First-principles data

B3LYP-D4/C-PCM with 12 explicit outer waters gives aqueous [Rh(C6H5N3)(OH)(H2O)4]²⁺ (octahedral, singlet, ligand bound by 1 ring N, protonated at ring N; ligand, in any protonation state: benzotriazole) a mean bond length from Rh to the ligand's ring N of 2.012 Å, a mean bond length from Rh to hydroxide of 2.010 Å, a mean bond length from Rh to water of 2.074 Å, a number of hydrogen bonds donated to the outer waters of 9 and a number of hydrogen bonds accepted from the outer waters of 4.